First-principles data

cubic potassium cadmium trichloride in #221
functional: PW91
arithmetic mean of the Voigt and Reuss shear moduli: 12.56 GPa
aggregate Young's modulus Y (VRH): 33.20 GPa
stiffness matrix element C11: 56.62 GPa
stiffness matrix element C12: 18.18 GPa
stiffness matrix element C44: 9.39 GPa

V2PdNiSi2 in R3m
functional: PET-OMat-S (machine-learned potential)
arithmetic mean of the Voigt and Reuss shear moduli: 18.76 GPa
aggregate Young's modulus Y (VRH): 53.89 GPa
stiffness matrix element C11: 176.7 GPa
stiffness matrix element C12: 114.4 GPa
stiffness matrix element C13: 124.9 GPa
stiffness matrix element C33: 190.4 GPa

alpha-tin monoxide
functional: rev-vdW-DF2
arithmetic mean of the Voigt and Reuss shear moduli: 24.39 GPa
aggregate Young's modulus Y (VRH): 60.68 GPa
stiffness matrix element C11: 93.78 GPa
stiffness matrix element C12: 83.96 GPa
stiffness matrix element C13: 14.40 GPa

RuCoNi3Al5 in Amm2
functional: PET-OMat-S (machine-learned potential)
arithmetic mean of the Voigt and Reuss shear moduli: 74.46 GPa
aggregate Young's modulus Y (VRH): 194.4 GPa
polycrystalline Poisson's ratio ν (Hill average): 0.306
longitudinal sound speed in the polycrystalline material: 6.466 km/s
aggregate shear-wave velocity VS: 3.421 km/s
θD from elastic constants: 493.3 K

Cu3Au-type LiAu3, constrained to the NiAu3 lattice
functional: RPBE
arithmetic mean of the Voigt and Reuss shear moduli: 26.98 GPa
aggregate Young's modulus Y (VRH): 74.79 GPa
stiffness matrix element C11: 127.1 GPa
stiffness matrix element C12: 100.2 GPa
stiffness matrix element C44: 42.85 GPa
polycrystalline Poisson's ratio ν (Hill average): 0.386

rhombohedral ScGaO3 in #155
functional: GGA-PBE
arithmetic mean of the Voigt and Reuss shear moduli: 77.53 GPa
aggregate Young's modulus Y (VRH): 204.0 GPa
stiffness matrix element C11: 315.5 GPa
stiffness matrix element C12: 148.1 GPa
stiffness matrix element C13: 116.5 GPa

trigonal Mg3CdZn2S6 in #156
functional: MACE-MPA-0+D3(BJ) (machine-learned potential)
arithmetic mean of the Voigt and Reuss shear moduli: 19.27 GPa
aggregate Young's modulus Y (VRH): 52.59 GPa
stiffness matrix element C11: 98.76 GPa
stiffness matrix element C12: 50.83 GPa
stiffness matrix element C13: 43.71 GPa
stiffness matrix element C33: 108.2 GPa

ZrPtSi in F-43m
functional: GGA-PBEsol
arithmetic mean of the Voigt and Reuss shear moduli: 68.90 GPa
aggregate Young's modulus Y (VRH): 182.7 GPa
stiffness matrix element C11: 246.4 GPa
stiffness matrix element C12: 138.5 GPa
stiffness matrix element C44: 81.18 GPa